formula & symmetry & case & functional & remark & net spin moment [μ_B/atom] \\
\hline
Ir$_{3}$Fe$_{3}$Cu$_{2}$ & Cmmm & -3.6% (001) biaxial strain & hybrid DFT (HSE06) & - & 1.57 \\
Cu2FeGeSe4 & Pmn21 & - & mBEEF & not the ground state & 0.50 \\
D019 MoCo$_{3}$ & - & - & PBEsol+SOC & - & 0.21 \\
CrMnSb$_{2}$O$_{8}$ & Cmmm & +2.25% shear, axes [010] and [100] & DFT-PBEsol & - & 0.56 \\
Hg$_{2}$MnPN$_{4}$ & Fmm2 & - & DFT (LDA) & - & 0.00 \\
Sr$_{2}$FeIr$_{4}$Ge$_{3}$ & P$\bar{4}$m2 & under uniaxial strain of +1.5% in the [110] direction & DFT (r2SCAN) & - & 0.37 \\
LaFe$_{2}$AlO$_{6}$ & P4/mmm & - & DFT (r2SCAN) & - & 0.70 \\
Ca$_{3}$HfCrO$_{7}$ & I4mm & - & DFT-PBEsol & - & 0.17 \\
triiron boride & I$\bar{4}$2m & - & DFT (r2SCAN) & - & 1.80 \\
MoV$_{2}$Te$_{4}$ & C2/m & - & DFT-PBEsol & doubtful & 0.34 \\
VTi$_{2}$ & Fd$\bar{3}$m & - & DFT-PBEsol & - & 0.62 \\
Ba$_{4}$TiRuO$_{8}$ & Cmmm & under uniaxial strain of -1% in the [010] direction & v2-sregTM & - & 0.14 \\
MnFe4Al3 & P4/mmm & - & DFT-PBEsol & doubtful: the run may have ended in a false, metastable or unconverged electronic or spin state & 0.25 \\
Pu$_{3}$Ga & P4mm & - & rMS-RPBEl & - & 0.00 \\
Fe$_{5}$Sn & P$\bar{3}$m1 & -3% (0001) biaxial strain & DFT (r2SCAN) & - & 2.13 \\
alpha-manganese sulfate & - & +4.5% shear, axes [010] and [100] & DFT (r2SCAN) & - & 0.83 \\
Co$_{4}$PtNi$_{3}$ & C2/m & (100) biaxial strain, ε$_{∥}$ = -2.25%, ε$_{⊥}$ = 0 & DFT-PBEsol & - & 1.13 \\
Ba3Cr2O8 & R-3m & +0.75% biaxial strain in the (10-10) plane & hybrid DFT (HSE06) & - & 0.15 \\
CrAs$_{3}$Se$_{6}$S$_{2}$ & C2/m & - & r2SCAN+rVV10 & - & 0.16 \\
HfTi$_{2}$Cr$_{2}$N$_{5}$ & R3m & cell parameters taken from HfTi$_{2}$Mo$_{2}$N$_{5}$ & DFT (r2SCAN) & doubtful & 0.46 \\
FeGa$_{2}$Al$_{6}$ & P$\bar{6}$2m & - & mBEEF & - & 0.05 \\
MnHgF2 & C2/m & +1% biaxial strain in the (001) plane & DFT-PBEsol & - & 0.00 \\
MnFeCo$_{20}$Cu$_{2}$ & Amm2 & - & hybrid DFT (HSE06) & - & 1.78 \\
manganese(II) bromide & C2/m & - & optB86b-vdW & - & 0.00 \\